{"formula": "antifluorite Li₂O", "xc": "r2SCAN", "formation enthalpy [eV/atom]": -1.97, "lab value": "formation enthalpy = -597.9 kJ/mol (cubic, 298.15 K)"}